Simulation summary

Calculations on La on Hf's site next to interstitial Li in monoclinic HfO2 in P21/c (charge +2, spin 1, about C1 symmetry, nucleus: Hf with 7 O at 2.01 to 2.38 Å and 1 Li at 2.78 Å, 3.96 Å from the atom with the most spin) with r²SCAN on HSE06 geometries (remark: the isotropic part lacks core polarization) yield an isotropic ¹⁷⁷Hf hyperfine coupling a of -11.2 MHz and an axial ¹⁷⁷Hf hyperfine coupling b (A∥ = a + 2b) of 0.53 MHz.

Calculations on the band of the Si-O stretch of OH bonded to Hf and Si (one mode per cell) at the reacting site before the step O-HfCl3* + MeOH → O-HfCl2(OMe)* + HCl (earlier: HfCl4 binds at O-H and loses Cl as HCl) on α-cristobalite SiO2(101) with 4.9 single silanols per nm² (1.6 nm² cell) with rev-vdW-DF2 (remark: not checked against measurements; less sure, as it couples to atoms that were held) yield an infrared intensity (per cell, field normal to the surface) of 47 km/mol.